Simulation summary

Compound	System	Method	Remark	Wave number (harmonic) [cm^-1]
α-cristobalite SiO2(101) with 4.9 single silanols per nm²	band of the O-H stretch of weakly hydrogen-bonded OH bonded to Si (the lower in wavenumber of 2 such; one mode per cell) at the reacting site before the step O-SiMe3* + AlMe2(OiPr) → O-AlMe(OiPr)* + SiMe4 (earlier: SiMe3(NMe2) binds at O-H and loses NMe2 as HNMe2), 1.6 nm² cell	rev-vdW-DF2	such values missed their lab check in r2SCAN+rVV10	3535